At the DD-PBE0 on HSE06 geometries level, N(O)–C(O) in alpha-aluminum oxide (space group No. 167) (charge +2, spin 1/2, about C1 symmetry, nucleus: Al with 5 O at 1.86 to 2.00 Å and 1 N at 1.96 Å, 2.86 Å from the atom with the most spin) (remark: the sign means little, as η is near 1) shows a quadrupole coupling constant C_Q(²⁷Al) of -2.99 MHz.
At the r2SCAN on HSE06 geometries level, V(N)–V(Al) in wurtzite aluminum nitride (charge +1, spin 1/2, about C1 symmetry, nucleus: Al with 4 N at 1.87 to 1.89 Å, 1.88 Å from the atom with the most spin) shows a quadrupole coupling constant C_Q(²⁷Al) of 3.23 MHz and a local spin population from Voronoi analysis of 0.002 electrons.